Simulation summary

r2SCAN+rVV10 predicts that a vacuum-separated ZrO2 (111) slab containing 5 cation planes and constructed from the cubic structure (space group Fm-3m) (with 4 H2O taken up on each face per 45 Å² cell) (remark: not checked against measurements; the film left that phase as it relaxed, and what it became depends on the search; sensitive to the arrangement of H) has an absolute vacuum-level difference between the two surfaces of 0.00 eV.